Calculated properties

Ga₃RhTa₂ (space group P6₃/mmc, no. 194) by r2SCAN -> Vzz(Ta) -3.75 ×10²¹ V/m², EFG asymmetry parameter η at the Ta site 0.00, Ta NQCC (absolute value) 287 MHz, highest NQR transition frequency for Ta 61.6 MHz, Vzz(Rh) 1.78 ×10²¹ V/m², EFG asymmetry parameter η at the Rh site 0.00
Cs2PuO3 (space group Cmc21) by r2SCAN+U -> Vzz(Cs) 3.74 ×10²¹ V/m², EFG asymmetry parameter η at the Cs site 0.45, Cs NQCC (absolute value) 0.310 MHz, highest NQR transition frequency for Cs 0.065 MHz
Ti2GaN (space group R3m) by r2SCAN -> Vzz(Ga) -14.2 ×10²¹ V/m², EFG asymmetry parameter η at the Ga site 0.00, Ga NQCC (absolute value) 58.7 MHz, highest NQR transition frequency for Ga 29.3 MHz, Vzz(N) 0.21 ×10²¹ V/m², EFG asymmetry parameter η at the N site 0.00
Pt₉Ti₂Zr (space group P4/mmm, no. 123) by r2SCAN -> Vzz(Zr) 0.31 ×10²¹ V/m², EFG asymmetry parameter η at the Zr site 0.00, Zr NQCC (absolute value) 1.33 MHz, highest NQR transition frequency for Zr 0.400 MHz, Vzz(Ti) -0.13 ×10²¹ V/m², EFG asymmetry parameter η at the Ti site 0.00